Simulation summary

rev-vdW-DF2 gives Ag in place of one Si atom in the top plane of the Si-terminated MnP-type RhSi(011) surface (b < a < c setting) a height of Ag relative to the top atomic plane of the clean surface of 0.71 Å, an off-site displacement of Ag of 0.71 Å, a shortest d(Ag–Rh) of 2.72 Å, a shortest d(Ag–Si) of 2.81 Å, a QTAIM charge of Ag of 0.04 e and a max. host atom displacement of 0.15 Å. rev-vdW-DF2 predicts that a substitutional Ag atom in the top layer of Ir(100) (remark: the real surface reconstructs, unlike this one) has a height of Ag relative to the top atomic plane of the clean surface of 0.42 Å, an off-site displacement of Ag of 0.42 Å, a shortest d(Ag–Ir) of 2.82 Å, a QTAIM charge of Ag of 0.13 e and a max. host atom displacement of 0.06 Å. rev-vdW-DF2 gives the PtSi(011) slab with one Ag atom substituted at the Pt site 1.0 Å below its Si-terminated surface (b < a < c setting, Ag relaxes off-site) a height of Ag relative to the top atomic plane of the clean surface of 0.18 Å, an off-site displacement of Ag of 1.29 Å, a shortest d(Ag–Si) of 2.60 Å, a shortest d(Ag–Pt) of 2.87 Å, a QTAIM charge of Ag of 0.02 e and a max. host atom displacement of 0.38 Å. rev-vdW-DF2 predicts that Ag in place of one Si atom 2.5 Å below the Si-terminated tetragonal WSi2(112) surface has a height of Ag relative to the top atomic plane of the clean surface of -2.43 Å, an off-site displacement of Ag of 0.12 Å, a shortest d(Ag–Si) of 2.47 Å, a shortest d(Ag–W) of 2.72 Å, a QTAIM charge of Ag of -0.44 e and a max. host atom displacement of 0.50 Å. rev-vdW-DF2 gives Ag in place of one Al atom 2.1 Å below the Al/Co-terminated CoAl(110) surface a height of Ag relative to the top atomic plane of the clean surface of -2.09 Å, an off-site displacement of Ag of 0.03 Å, a shortest d(Ag–Co) of 2.50 Å, a shortest d(Ag–Al) of 2.83 Å, a QTAIM charge of Ag of -0.46 e and a max. host atom displacement of 0.14 Å. rev-vdW-DF2 predicts that the IrSi(011) slab with one Ag atom substituted at the Ir site 3.5 Å below its Si-terminated surface (b < a < c setting) has a height of Ag relative to the top atomic plane of the clean surface of -3.37 Å, an off-site displacement of Ag of 0.18 Å, a shortest d(Ag–Si) of 2.52 Å, a shortest d(Ag–Ir) of 2.78 Å, a QTAIM charge of Ag of -0.16 e and a max. host atom displacement of 0.30 Å. rev-vdW-DF2 predicts that Ag in place of one Si atom 3.0 Å below the Si-terminated NiSi2(111) surface has a height of Ag relative to the top atomic plane of the clean surface of -2.95 Å, an off-site displacement of Ag of 0.08 Å, a shortest d(Ag–Ni) of 2.53 Å, a shortest d(Ag–Si) of 2.67 Å, a QTAIM charge of Ag of -0.17 e and a max. host atom displacement of 0.33 Å. rev-vdW-DF2 gives Ag substituting for one Ni atom at a depth of 0.2 Å in Al/Ni-terminated NiAl(110) a height of Ag relative to the top atomic plane of the clean surface of 0.44 Å, an off-site displacement of Ag of 0.64 Å, a shortest d(Ag–Al) of 2.62 Å, a shortest d(Ag–Ni) of 2.94 Å, a QTAIM charge of Ag of -0.96 e and a max. host atom displacement of 0.11 Å. rev-vdW-DF2 gives one silver atom incorporated on the molybdenum sublattice of tetragonal MoSi<sub>2</sub> at 5.0 Å below the silicon-terminated (112) face a height of Ag relative to the top atomic plane of the clean surface of -5.00 Å, an off-site displacement of Ag of 0.04 Å, a shortest d(Ag–Si) of 2.65 Å, a shortest d(Ag–Mo) of 3.20 Å, a QTAIM charge of Ag of -0.34 e and a max. host atom displacement of 0.23 Å. rev-vdW-DF2 predicts that Ag substituting for one Rh atom at a depth of 2.3 Å in Al/Rh-terminated RhAl(110) has a height of Ag relative to the top atomic plane of the clean surface of -2.17 Å, an off-site displacement of Ag of 0.08 Å, a shortest d(Ag–Al) of 2.65 Å, a shortest d(Ag–Rh) of 2.89 Å, a QTAIM charge of Ag of -0.84 e and a max. host atom displacement of 0.22 Å. rev-vdW-DF2 gives Ag in place of one Al atom 4.4 Å below the Al/Ir-terminated IrAl(110) surface a height of Ag relative to the top atomic plane of the clean surface of -4.39 Å, an off-site displacement of Ag of 0.01 Å, a shortest d(Ag–Ir) of 2.68 Å, a shortest d(Ag–Al) of 2.96 Å, a QTAIM charge of Ag of -0.01 e and a max. host atom displacement of 0.14 Å. rev-vdW-DF2 predicts that Ag in place of one Co atom 3.8 Å below the Si-terminated CoSi2(111) surface has a height of Ag relative to the top atomic plane of the clean surface of -3.66 Å, an off-site displacement of Ag of 0.12 Å, a shortest d(Ag–Si) of 2.51 Å, a QTAIM charge of Ag of -0.88 e and a max. host atom displacement of 0.39 Å. rev-vdW-DF2 gives Ag substituting for one Si atom at a depth of 4.9 Å in Ni/Si-terminated NiSi(111) (b < a < c setting) a height of Ag relative to the top atomic plane of the clean surface of -4.80 Å, an off-site displacement of Ag of 0.17 Å, a shortest d(Ag–Ni) of 2.53 Å, a shortest d(Ag–Si) of 2.64 Å, a QTAIM charge of Ag of -0.12 e and a max. host atom displacement of 0.38 Å. rev-vdW-DF2 gives CuAl<sub>2</sub>(001) (θ phase, Al termination) with Ag on one top-plane Al site a height of Ag relative to the top atomic plane of the clean surface of 0.38 Å, an off-site displacement of Ag of 0.57 Å, a shortest d(Ag–Cu) of 2.64 Å, a shortest d(Ag–Al) of 2.65 Å, a QTAIM charge of Ag of -0.51 e and a max. host atom displacement of 0.43 Å. rev-vdW-DF2 gives Ag in place of one Si atom 1.9 Å below the Si-terminated NbSi2(10-12) surface a height of Ag relative to the top atomic plane of the clean surface of -1.89 Å, an off-site displacement of Ag of 0.09 Å, a shortest d(Ag–Si) of 2.59 Å, a shortest d(Ag–Nb) of 2.71 Å, a QTAIM charge of Ag of -0.57 e and a max. host atom displacement of 0.23 Å. rev-vdW-DF2 gives substitutional Ag on one Si site 0.6 Å below the Si-terminated C54-TiSi<sub>2</sub>(111) surface (a < b < c setting) (remark: the clean surface is partly reconstructed; metastable, as a structure with a displaced host atom lies lower) a height of Ag relative to the top atomic plane of the clean surface of 0.13 Å, an off-site displacement of Ag of 0.76 Å, a shortest d(Ag–Si) of 2.52 Å, a shortest d(Ag–Ti) of 2.71 Å, a QTAIM charge of Ag of -0.43 e and a max. host atom displacement of 0.12 Å.